Simulation summary

With PBE+U, we obtain for CaNiO₇V₂ (Pmmn, orthorhombic) a formation energy of -2.22 eV/atom.
Calculations on Ni₄SeTe₃ (P4mm, tetragonal) with GGA-PBE (remark: doubtful: it includes the strain energy of another functional's geometry) yield a formation energy of -0.18 eV/atom.